Calculated properties

G0W0 with spin-orbit coupling run on orthorhombic MoNaKO4 [Pnma, #62] finished: calculated band gap = 7.7 eV
DFT (r2SCAN) run on orthorhombic Os2BaB2 [Fddd, #70] finished: average volume per atom = 16 Å³ per atom
HSE06+D3 run on orthorhombic Ga2Te2Se [Imm2, #44] finished: formation energy = -0.5 eV/atom
r2SCAN+rVV10 run on α-AlF3 [R-3c], (11-20) surface finished: specific surface energy = 1.3 J/m2